Computed values

Y$_{6}$C$_{2}$TeSe$_{3}$ (space group C2/m, No. 12) | r²SCAN | ε$_{2}$^inter(0.5 eV): 11 | ε$_{2}$^inter(0.75 eV): 7.0 | ε$_{2}$^inter(1 eV): 11 | ε$_{2}$^inter(1.25 eV): 6.0 | ε$_{2}$^inter(1.5 eV): 3.6 | ε$_{2}$^inter(2 eV): 4.6
YbCdSn (space group P-62m, No. 189) | r²SCAN | ε$_{2}$^inter(0.5 eV): 31 | ε$_{2}$^inter(0.75 eV): 37 | ε$_{2}$^inter(1 eV): 19 | ε$_{2}$^inter(1.25 eV): 17 | ε$_{2}$^inter(1.5 eV): 18 | ε$_{2}$^inter(2 eV): 33